Computed values

- a-In–Ga–Zn–O with cation ratio In:Ga:Zn = 3:2:1, In atom (bonded to 6 O; 3.40 Å from the defect) (the higher in coupling of 2 such) at an O vacancy holding one H (charge +1; as H on metal; the missing O was bonded to 2 In and 1 Ga; nearest metals In at 1.9 Å, In at 2.1 Å, Ga at 2.7 Å, Ga at 3.1 Å and Ga at 3.4 Å): DFT-r2SCAN (remark: such values missed their lab check, which had only other elements; a learned potential made the glass) indium-115 quadrupolar coupling C_Q -208 MHz, asymmetry parameter of the nuclear quadrupole interaction 0.40
- Mo (space group Im$\bar{3}$m), ordered alloy with rhodium at a site fraction x = 1/16 on the molybdenum sublattice, Mo$_{15}$Rh (Pm-3m), neutral cell, [100] uniaxial tension with lateral and shear stresses relaxed: DFT-r2SCAN energy relative to the unstrained structure at 12.5% tensile strain 190.4 meV atom⁻¹, energy relative to the unstrained structure at 13.8% tensile strain 218.1 meV atom⁻¹, energy relative to the unstrained structure at 15% tensile strain 244.6 meV atom⁻¹
- amorphous hydrogenated silicon with 10 at.% hydrogen content (simulated as H$_{12}$Si$_{108}$), reaction Si-Si + HCl → Si-Cl + H-Si of one molecule with one Si-Si bond, at one reaction site screened for a low transition-state energy, with a 2.33 Å bond, first shell of attacked Si: 4 Si, of leaving Si: 4 Si at 89°, 111° and 134° from that bond: PBE0-D3(BJ) on r2SCAN+rVV10 geometries (remark: a learned potential made the glass) calculated electronic gap of the cell at k = 0 before the gas molecule enters 2.33 eV, calculated band gap E$_g$ of the simulation cell (Γ point, pre-reactive complex) 2.33 eV, calculated transition-state band gap at Γ 2.33 eV, calculated Γ-point band gap of the product supercell 2.35 eV
- BH$_3$ on Ru(10$\bar{1}$5) + 2.4 Me-amd/nm² precoverage, 1.69 nm² cell, Me-amd: N,N'-dimethylacetamidinate: rev-vdW-DF2 (remark: this method missed its lab check on clean surfaces) energy of adsorption (negative = exothermic) -2.68 eV
- CF$_2$ on a hydroxylated MgO(111) slab, bridging OH density 13.1 nm⁻², coverage 1.09 per nm², reacted: split into CHOF (with OH from the surface, unbound) and F (on Mg), 1 C-F bond opened: r2SCAN+rVV10 (remark: not checked against measurements; other products may be lower) adsorption energy of the reacted state relative to the gas-phase molecule (negative if exothermic) -2.44 eV
- single gold atom on the (100) face of tantalum: transition-state theory on r2SCAN+rVV10 (remark: this method missed its lab check on barriers) surface-diffusion hop rate per path, lowest-barrier direction, 25 °C 60 s⁻¹, surface-diffusion hop rate per path, lowest-barrier direction, 100 °C 7200 s⁻¹, surface-diffusion hop rate per path, lowest-barrier direction, 250 °C 1.7e+06 s⁻¹, surface-diffusion hop rate per path, lowest-barrier direction, 400 °C 3.5e+07 s⁻¹
- the aqueous equilibrium [La(C2H5O7P2)(H2O)5] ⇌ [La(C2H4O7P2)(H2O)5]⁻ + H⁺, ligand, in any protonation state: 1-hydroxyethane-1,1-diphosphonate: ωB97M-V/C-PCM//B3LYP-D4 with no outer waters and a literature proton hydration energy (remark: the same calculation in ωB97M-V/SMD missed its lab check) acidity constant pK_a at 25 °C 12.3
- Si_Mo substitution at the coincidence-site-lattice interface between tetragonal MoSi$_2$(110) and bcc Ta(110), one antisite atom per 1.06 nm², matched at 3:7 surface cells, rotated by 24.7°, Ta strained by 1.4% and -3.1%: DFT-r2SCAN (remark: not checked against measurements; an idealized interface, with no sites tried inside the Ta; the conductor would break within itself first) free-surface segregation energy from a substitutional site in bulk MoSi2 (negative if bound) (antisite atom on the Ta fracture surface) -4.89 eV